{"compound": "CaGaTaO5", "space_group": "C2/c, no. 15", "method": "DFT-HSE06", "theoretical band-gap energy [eV]": 5.3}
{"compound": "La2W3O12", "space_group": "C2/c, no. 15", "method": "DFT-HSE06", "theoretical band-gap energy [eV]": 5.4}
{"compound": "LiBa2Sn", "space_group": "Pnma, no. 62", "method": "DFT-r2SCAN", "theoretical band-gap energy [eV]": 0.0}
{"compound": "TbScFe2Si4", "space_group": "P2_1/m, no. 11", "method": "DFT-r2SCAN", "remark": "4f levels left out", "theoretical band-gap energy [eV]": 0.0}
{"compound": "BaY2F8", "space_group": "C2/m, no. 12", "method": "DFT-HSE06", "theoretical band-gap energy [eV]": 9.5}
{"compound": "Li4Zn2InSbS8", "space_group": "C2, no. 5", "method": "DFT-HSE06", "theoretical band-gap energy [eV]": 2.3}
{"compound": "La2Ta2O7Cl2", "space_group": "C2/m, no. 12", "method": "DFT-HSE06", "theoretical band-gap energy [eV]": 4.5}
{"compound": "KVF6", "space_group": "R-3m, no. 166", "method": "DFT-r2SCAN", "theoretical band-gap energy [eV]": 3.4}
{"compound": "Zn2In2Al7P9", "space_group": "Imm2", "method": "r²SCAN+rVV10", "theoretical band-gap energy [eV]": 1.0}
{"compound": "Pd5Pb", "space_group": "P6/mmm", "method": "DFT-r2SCAN", "theoretical band-gap energy [eV]": 0.0}
{"compound": "beta-AuSe", "observed": "band gap 0.7 eV (β, bulk)", "method": "DFT-HSE06", "theoretical band-gap energy [eV]": 0.2}
{"compound": "HgIn14Ge6S28", "space_group": "P-1, no. 2", "method": "r²SCANh", "theoretical band-gap energy [eV]": 1.6}